Calculated properties

When bcc Mo symmetric tilt Σ9 (221)/[1-10] GB with P solute (replacing molybdenum 0.8 Å from the grain-boundary plane, one solute atom for every 0.89 nm²) is calculated with r²SCAN (remark: this method missed its lab check), the segregation energy from a substitutional site in bulk Mo (negative if bound) is -1.33 eV.